{"compound": "ordered Hf0.5Zr0.5S2", "space_group": "#164", "system": "+4.5% biaxial strain parallel to (0001), zero out-of-plane strain", "method": "PBE+D3(BJ)", "lowest Γ-point phonon frequency excluding acoustic modes (imaginary reported as negative) [cm-1]": 23.17}